Calculated properties

When bulk CsI (Pm-3m) is measured, the band gap is 6.2 eV. the CsCl-type CsI (110) surface (9.9 Å film) was studied in DFT-HSE06, where its theoretical smallest direct gap equals 4.192 eV.